MACE-MPA-0 (machine-learned potential) predicts that a neutral vacant C site (site 2 of 3) in Hf8C5N3 (space group R-3m, No. 166) (pure-element reservoirs, 32-atom supercell) has a formation energy E_f of 2.12 eV. r2SCAN predicts that neutral Au on the Mn site in Au2MnNb (space group P4/mmm, No. 123) (pure-element reservoirs, 32-atom supercell) (remark: doubtful: it includes the strain energy of another functional's geometry) has a formation energy E_f of 0.43 eV. PET-OMAD-S+D3(BJ) (machine-learned potential) predicts that a neutral Ga vacancy (site 2 of 5) in InGa5Se5S (space group Cm) (36-atom cell, from the pure elements) has a formation energy E_f of 2.78 eV. PET-OMat-S (machine-learned potential) predicts that a neutral vacant Ni site (site 5 of 7) in Ni14PdCo (space group Amm2, No. 38) (pure-element reservoirs, 48-atom supercell) has a formation energy E_f of 1.31 eV. PET-OMAD-S (machine-learned potential) gives a neutral Au vacancy in A15 Zr3Au (space group Pm-3n) (32-atom cell, Zr-rich) a formation energy E_f of 2.38 eV. WC gives a neutral vacant Pt site in In6Pt (space group P4/mmm, No. 123) (28-atom supercell, Pt-rich conditions) (remark: doubtful: it includes the strain energy of another functional's geometry) a formation energy E_f of 1.31 eV. PBEsol predicts that a neutral vacant In site in In2Ru (space group P4/mmm, No. 123) (24-atom supercell, In-rich conditions) has a formation energy E_f of 2.22 eV. PBEsol gives a neutral Ar interstitial in Sr2NbO4 (space group I4/mmm) (35-atom cell, from the pure elements) a formation energy E_f of 2.43 eV. PBEsol gives neutral H at an interstitial site in ZnRh2Hf (space group Fm-3m, No. 225) (pure-element reservoirs, 32-atom supercell) a formation energy E_f of 0.48 eV. PET-OMat-S (machine-learned potential) gives a neutral N vacancy (next to 3 In and 1 Sc) in ScIn3GaN5 (space group R3m) (30-atom cell, from the pure elements) a formation energy E_f of 1.11 eV. HSE06+D3(BJ) predicts that a neutral vacant Te site (site 4 of 7) in Zr3HfSeTe7 (space group Pm, No. 6) (pure-element reservoirs, 24-atom supercell) (remark: doubtful: it includes the strain energy of another functional's geometry) has a formation energy E_f of 3.85 eV. r2SCAN predicts that a neutral Zn interstitial in LaIr3Zn2 (space group P6/mmm) (36-atom cell, from the pure elements) has a formation energy E_f of -0.14 eV.